Computed values

We ran a collision-limit estimate on ωB97M(2)//PBE0-D3(BJ) on the gas-phase reaction ReI4 → ReI3 + I (remark: not checked against measurements; a ground state's spin is unsure) and found that its upper-bound log10 k(p→∞) at 200 °C, with k in s⁻¹ is -6.9, its upper-bound log10 k(p→∞) at 300 °C, with k in s⁻¹ is -2.7 and its upper-bound log10 k(p→∞) at 400 °C, with k in s⁻¹ is 0.3.
When the gas-phase reaction AlCl3(NMe3) → AlCl3 + NMe3 is calculated with a collision-limit estimate on r²SCAN-D4//PBE0-D3(BJ) (remark: not checked against measurements), the upper-bound log10 k(p→∞) at 200 °C, with k in s⁻¹ is -0.9, the upper-bound log10 k(p→∞) at 300 °C, with k in s⁻¹ is 2.6 and the upper-bound log10 k(p→∞) at 400 °C, with k in s⁻¹ is 4.9.